Simulation summary

Compound  Symmetry  Theory  Computed smallest direct gap [eV]
Sr3Ga2O5Cl2  I4/mmm, no. 139  r²SCAN+D3(BJ)  3.127